rev-vdW-DF2 run on SiF3 adsorbed on the Si-terminated (112) surface of tetragonal MoSi2 precovered with Si at 7.3 nm⁻², 1.24 nm² of surface per periodic cell (remark: the surface itself rearranges; the layer rearranges into a lower form than its reference; the search may have missed a lower arrangement of the layer) finished: sum of net atomic Bader charges over the adsorbate = -0.27 e, work function shift upon adsorption = 0.29 eV, maximum harmonic vibrational wavenumber of the adsorbate = 900 cm⁻¹
r2SCAN+rVV10 run on atomic F adsorbed on a free monolayer of WSe2, coverage 0.66 per nm² finished: adsorbate charge state from Bader charge analysis (net charge, electron gain negative) = -0.58 e, adsorbate-induced shift of the vacuum level = 0.37 eV, size of the Hirshfeld-partitioned spin moment on the adsorbed species = 0.29 μ_B
rev-vdW-DF2 run on AlCl2 adsorbed on Mo(110) (remark: some starts fell apart, so it may be short-lived) finished: sum of net atomic Bader charges over the adsorbate = -0.29 e, Δφ on adsorption at 1.12 nm² per adsorbate = -0.11 eV, maximum harmonic vibrational wavenumber of the adsorbate = 370 cm⁻¹
r2SCAN+rVV10 run on Mo(C6H6)2 adsorbed on TiN(111), with a full layer of O in the places of the next N, and H on one O in three, coverage 1.08 per nm², intact (remark: an idealized termination) finished: adsorbate charge state from Bader charge analysis (net charge, electron gain negative) = 0.16 e, Δφ upon adsorption = -0.63 eV
r2SCAN+rVV10 run on Hf(NEt2)4 adsorbed on Ru(0001), with a full layer of H in fcc hollows, molecularly adsorbed at 0.63 per nm² (remark: at best metastable, as a reacted form is lower in r2SCAN+rVV10) finished: adsorbate charge state from Bader charge analysis (net charge, electron gain negative) = 0.15 e, Δφ upon adsorption = -0.71 eV
r2SCAN+rVV10 run on ZnEt2 adsorbed on bare Ge(100), with buckled dimers (p(2×2)), molecularly adsorbed at 0.78 per nm² (remark: at best metastable, as a reacted form is lower in r2SCAN+rVV10) finished: adsorbate charge state from Bader charge analysis (net charge, electron gain negative) = 0.04 e, adsorbate-induced shift of the vacuum level = -0.37 eV
rev-vdW-DF2 run on C2H5 adsorbate on (021)-oriented C49 TiSi2 terminated by its Si plane (lattice constants a < c < b) finished: sum of net atomic Bader charges over the adsorbate = -0.65 e, Δφ on adsorption at 1.36 nm² per adsorbate = -0.31 eV, maximum harmonic vibrational wavenumber of the adsorbate = 3005 cm⁻¹
r2SCAN+rVV10 run on CoCp2 adsorbed on bare anatase TiO2(101), molecularly adsorbed at 0.86 per nm² (remark: the gap nearly closes, so it's sensitive to the cell and method) finished: adsorbate charge state from Bader charge analysis (net charge, electron gain negative) = 0.59 e, adsorbate-induced shift of the vacuum level = -2.39 eV, size of the Hirshfeld-partitioned spin moment on the adsorbed species = 0.35 μ_B
rev-vdW-DF2 run on C adatom on Ir(211) finished: sum of net atomic Bader charges over the adsorbate = -0.49 e, Δφ on adsorption at 1.09 nm² per adsorbate = 0.09 eV, maximum harmonic vibrational wavenumber of the adsorbate = 576 cm⁻¹
rev-vdW-DF2 run on NbHCp2 adsorbed on Si-terminated NbSi2(10-12) finished: sum of net atomic Bader charges over the adsorbate = 0.21 e, Δφ on adsorption at 2.05 nm² per adsorbate = -0.96 eV, maximum harmonic vibrational wavenumber of the adsorbate = 3162 cm⁻¹
r2SCAN+rVV10 run on YCp3 adsorbed on α-cristobalite SiO2(101) with 4.9 single silanols per nm², molecularly adsorbed at 0.61 per nm² finished: adsorbate charge state from Bader charge analysis (net charge, electron gain negative) = 0.05 e, adsorbate-induced shift of the vacuum level = 0.04 eV
rev-vdW-DF2 run on W(CO)_ads on tungsten (110) finished: sum of net atomic Bader charges over the adsorbate = -0.55 e, Δφ on adsorption at 1.14 nm² per adsorbate = -0.14 eV, maximum harmonic vibrational wavenumber of the adsorbate = 1611 cm⁻¹
rev-vdW-DF2 run on Al(CH3)F adsorbed on Rh(111) (remark: some starts fell apart, so it may be short-lived) finished: sum of net atomic Bader charges over the adsorbate = 0.98 e, Δφ on adsorption at 1.01 nm² per adsorbate = 0.15 eV, maximum harmonic vibrational wavenumber of the adsorbate = 2974 cm⁻¹
rev-vdW-DF2 run on CH2CNCH2 adsorbed on Al-terminated θ-CuAl2(001) (remark: the surface itself rearranges) finished: sum of net atomic Bader charges over the adsorbate = -2.30 e, Δφ on adsorption at 1.46 nm² per adsorbate = -0.11 eV, maximum harmonic vibrational wavenumber of the adsorbate = 3052 cm⁻¹
r2SCAN+rVV10 run on ZrCl4 on H-terminated Si0.5Ge0.5(100)-(2×1), with one H per dimer atom, molecularly adsorbed at 0.82 per nm² (remark: one random arrangement of the alloy) finished: adsorbate charge state from Bader charge analysis (net charge, electron gain negative) = -0.07 e, adsorbate-induced shift of the vacuum level = 0.39 eV
r2SCAN+rVV10 run on SiH(NMe2)3 adsorbed on 4H-SiC(0001), with one OH on each top Si atom, coverage 1.02 per nm², intact (remark: an idealized termination) finished: adsorbate charge state from Bader charge analysis (net charge, electron gain negative) = 0.02 e, adsorbate-induced shift of the vacuum level = 0.07 eV
r2SCAN+rVV10 run on RuCpEt(CO)2 adsorbed on bare monoclinic WO3(001), molecularly adsorbed at 0.92 per nm² finished: adsorbate charge state from Bader charge analysis (net charge, electron gain negative) = 0.06 e, adsorbate-induced shift of the vacuum level = -1.33 eV
rev-vdW-DF2 run on atom of cobalt bound to the silicon-terminated (111) face of CoSi2 already covered with 8.1 oxygen atoms per square nanometer, 1.12 nm² of surface per periodic cell (remark: the surface itself rearranges; the layer rearranges into a lower form than its reference; the layer has a lower arrangement that the search missed; the search may have missed a lower arrangement of the layer; may include a further rebuilding of the surface) finished: sum of net atomic Bader charges over the adsorbate = -0.52 e, work function shift upon adsorption = -0.02 eV, maximum harmonic vibrational wavenumber of the adsorbate = 271 cm⁻¹
r2SCAN+rVV10 run on TiF4 adsorbed on the clean NiAl(110) surface, molecularly adsorbed at 1.08 per nm² finished: adsorbate charge state from Bader charge analysis (net charge, electron gain negative) = -1.18 e, Δφ upon adsorption = 0.12 eV
rev-vdW-DF2 run on TiCpCl adsorbed on Al-terminated Al3Ti(110) finished: sum of net atomic Bader charges over the adsorbate = -0.20 e, Δφ on adsorption at 1.4 nm² per adsorbate = -0.32 eV, maximum harmonic vibrational wavenumber of the adsorbate = 3159 cm⁻¹
r2SCAN+rVV10 run on Hf(NMe2)4 on the clean Ni(111) surface, molecularly adsorbed at 1.20 per nm² finished: adsorbate charge state from Bader charge analysis (net charge, electron gain negative) = 0.07 e, Δφ upon adsorption = -1.45 eV, size of the Hirshfeld-partitioned spin moment on the adsorbed species = 0.01 μ_B
r2SCAN+rVV10 run on HBr adsorbed on amorphous Al2O3 with 7.2 OH per nm², coverage 0.90 per nm², intact (remark: one small patch, and a learned potential made the glass; the surface is metastable, as it has a lower form; at best metastable, as a reacted form is lower in r2SCAN+rVV10) finished: adsorbate charge state from Bader charge analysis (net charge, electron gain negative) = -0.04 e, adsorbate-induced shift of the vacuum level = 0.38 eV
rev-vdW-DF2 run on Ni(CH3CH(CH3)NCHCHNC(CH3)CH3)(iPr-dad) adsorbed on Ni/Si-terminated NiSi(111) precovered with 13.0 Si per nm², 1.54 nm² cell, iPr-dad: 1,4-diisopropyl-1,4-diazabutadiene (remark: the surface itself rearranges; the search may have missed a lower arrangement of the layer) finished: sum of net atomic Bader charges over the adsorbate = -2.10 e, work function shift upon adsorption = -1.09 eV, maximum harmonic vibrational wavenumber of the adsorbate = 3057 cm⁻¹
r2SCAN+rVV10 run on dicobalt hexacarbonyl tert-butylacetylene adsorbed on bare monoclinic ZrO2(-111), molecularly adsorbed at 0.75 per nm² (remark: at best metastable, as a reacted form is lower in r2SCAN+rVV10) finished: adsorbate charge state from Bader charge analysis (net charge, electron gain negative) = -0.22 e, adsorbate-induced shift of the vacuum level = 0.07 eV